Simulation summary

β-molybdenum digermanide, +0.8% strain applied along the [110] axis
functional: LDA (VWN)
density of states within about 0.2 eV of the Fermi energy: 0.244 states/eV per atom
average Fermi velocity: 3.831 10⁵ m/s

rhombohedral Ni₂Co₂RuSi₁₀ in R3m, No. 160, +2.4% strain applied along the [0001] axis
functional: r2SCAN
average Poisson strain: -0.637 %